At the r2SCAN+rVV10 level, a C atom (bonded to 2 C and Si) of intact adsorbed SiPh(OMe)3 on a-Al2O3 (7.2 OH/nm²) (at a coverage of 0.45/nm²) (remark: one small patch, and a learned potential made the glass; the surface is metastable, as it has a lower form) shows a C-C bond distance of 1.40 Å, a C-Si bond distance of 1.84 Å and a vertical distance above the highest heavy atom of the adsorbate-free surface of 1.3 Å.
At the HSE06 at r2SCAN's lattice level, interstitial C next to interstitial C in C (Fd-3m) (charge -1, C1 symmetry) shows a d_min(C–C) at the defect of 1.278 Å and a d(C–C), 2nd shortest at the defect of 1.356 Å.